First-principles data

CuRh2Se4 [Fd-3m], As substituting for Se, 12.5% As by r²SCAN => density of states within about 0.4 eV of the Fermi energy 0.337 states/eV per atom
rhombohedral SnAgNi2 [R-3m], Cu atom occupying an Ag lattice site, under +1.6% of biaxial strain in the (111) plane, 25% Cu by GGA-PBEsol => density of states within about 0.4 eV of the Fermi energy 0.630 states/eV per atom
orthorhombic Co2PtSi6 [Immm], neutral Pt self-interstitial, 36-atom cell by GGA-PBE => density of states within about 0.4 eV of the Fermi energy 0.229 states/eV per atom
LaMo6S8 [R-3] by r2SCAN+SOC (remark: doubtful) => density of states within about 0.4 eV of the Fermi energy 0.291 states/eV per atom
orthorhombic Ti3HfSi8 [C222], Ga atom occupying a Si lattice site (site 1 of 3), 1 in 16 by GGA-PBE => density of states within about 0.4 eV of the Fermi energy 0.382 states/eV per atom
orthorhombic W3GeSi5 [Fmm2] by r2SCAN+SOC => density of states within about 0.4 eV of the Fermi energy 0.116 states/eV per atom
orthorhombic MoWNb2Se8 [Pmm2] by rev-vdW-DF2 => density of states within about 0.4 eV of the Fermi energy 0.565 states/eV per atom
rhombohedral NbZrCN [R3m], B atom occupying a C lattice site, 25% B by GGA-PBE => density of states within about 0.4 eV of the Fermi energy 0.337 states/eV per atom
orthorhombic HfYC4 [Pmmm], Ca atom occupying an Y lattice site, 25% Ca by PW91 => density of states within about 0.4 eV of the Fermi energy 0.214 states/eV per atom
tetragonal YNi2B2C (yttrium nickel borocarbide) [I4/mmm], Mn atom occupying a Ni lattice site, 10% Mn by GGA-PBE => density of states within about 0.4 eV of the Fermi energy 0.303 states/eV per atom
Li6AgZn [R-3m], neutral Li interstitial, 32-atom cell by r2SCAN+SOC => density of states within about 0.4 eV of the Fermi energy 0.371 states/eV per atom
monoclinic In2Mg [C2/m], neutral Mg vacancy defect, 27-atom cell by GGA-PBEsol => density of states within about 0.4 eV of the Fermi energy 0.434 states/eV per atom
trigonal TaWS3Se [P3m1] by r2SCAN+D3(BJ) => density of states within about 0.4 eV of the Fermi energy 0.324 states/eV per atom
trigonal TiZrHfN3 [P3m1], C atom occupying a N lattice site (next to 3 Hf and 3 Zr), 1 in 12 by GGA-PBE => density of states within about 0.4 eV of the Fermi energy 0.349 states/eV per atom
Cu2FeGeS4 [I-42m], neutral Fe-on-Ge antisite, 32-atom cell by GGA-PBEsol (remark: not the ground state) => density of states within about 0.4 eV of the Fermi energy 0.529 states/eV per atom, spin polarisation near the Fermi level -36.59 %, total spin magnetic moment of the cell 19.06 μB, largest atomic spin magnetic moment 3.108 μB
cubic Sn5C3 [P-43m] by GGA-PBE => density of states within about 0.4 eV of the Fermi energy 0.276 states/eV per atom